{"formula": "LaTh2PS4", "sg": "Pna21, No. 33", "xc": "r2SCAN+rVV10", "cell volume per atom [Å^3/atom]": 24}
{"formula": "BaTcSi", "sg": "P4/nmm", "xc": "PBE", "cell volume per atom [Å^3/atom]": 30}